Computed values

formula; system; theory; remark; partial-Hessian imaginary frequency (remaining host atoms fixed) [1/cm]; interatomic distance from the attacked Si center to the leaving-group H [Å]; Si–S_mol distance at the attacked Si [Å]; r(S_mol···H_transferred) [Å]; distance d between the departing hydrogen and the hydrogen being transferred [Å]
Si₃₆N₂₂C₂₈H₅₄ model of a-SiCN:H at 39 at% H; reaction Si-H + H2S → Si-SH + H2 of one molecule with one Si-H bond, at one 1.49 Å bond picked as typical, with the attacked Si bonded to H at 1.49, N at 1.74, N at 1.75 and C at 1.88 Å, and the leaving H to 1 Si, at the transition state; r²SCAN+rVV10; the glass is a bond-switching model; 771; 1.93; 2.76; 1.93; 0.85